Simulation summary

high-temperature La2WO6, (100) surface plane, 11.0 Å film
functional: HISS+SOC
ionization potential: 8.6 eV

As2SSe2 [R-3m, #166], two-dimensional (2D) nanosheet, 2 layers
functional: TM
ionization potential: 5.2 eV

CdZn4S4Se [I-4m2], (100) surface, 7.8 Å film
functional: MS-B86bl
ionization potential: 5.8 eV

Pb2Sn2HgS5 [Cm], (010) surface, 8.3 Å film
functional: DFT-LDA
ionization potential: 4.7 eV

Sn5S8Se2 [C2/m], sheet, 1 layer
functional: DFT-LDA
ionization potential: 6.4 eV

HgZnSeTe [Pmn21], (100) surface, 8.5 Å film
functional: HSE06 hybrid DFT
remark: doubtful: this k-mesh is coarse for a metal
ionization potential: 5.7 eV

Mg2Pb3S3Se2 [R3m, #160], (11-20) surface plane, 6.0 Å film
functional: MS2
ionization potential: 4.6 eV

In2Al2BAs5 [R3m, #160], (11-20) surface plane, 6.0 Å film
functional: DFT (PBEsol)
ionization potential: 4.7 eV

CaTlSCl [R3m, #160], two-dimensional (2D) nanosheet, 1 layer
functional: rev-vdW-DF2
remark: doubtful
ionization potential: 7.2 eV

SrCaSn [F-43m], (110) surface, 8.2 Å film
functional: TASK
ionization potential: 3.1 eV

Cs2ThH2S4 [P-1, #2], (110) surface plane, 9.8 Å film
functional: optPBE-vdW
ionization potential: 4.8 eV

PbO2 [C2/m], (001) surface, 8.4 Å film
functional: HSE06 hybrid DFT
ionization potential: 8.5 eV

LiPoO2Br [P21/m, #11], (001) surface plane, 14.4 Å film
functional: HSE06 hybrid DFT
ionization potential: 6.5 eV

CdSiSb2, (110) film, about 9 Å thick (on the ordered crystal's own axes), with As for the outermost Sb
functional: r2SCAN meta-GGA
ionization potential: 5.1 eV

MgTiIrAl [F-43m, #216], (110) surface plane, 4.4 Å film
functional: v2-sregTM
ionization potential: 4.2 eV

MgSe2 [C2/m, #12], (001) surface plane, 9.7 Å film
functional: MS0
ionization potential: 5.5 eV